Simulation summary

Crystal	Theory	Remark	Em of interstitial B [eV]
bulk diffusion of B in fcc Ir	r2SCAN	this method missed its lab check	2.40